Computed values

Within PBEsol, Si: the Si(001) surface with 1 As, 1 P and 3 H added, structure 232ae2 is found to have an energy from the start of 0.12 eV.
HfO2: monoclinic HfO2 with 1 N, 1 Si and 1 H added, and 1 O removed, in charge state +2, structure f1382e was studied in DFT (r2SCAN), where its energy from the start equals -0.67 eV.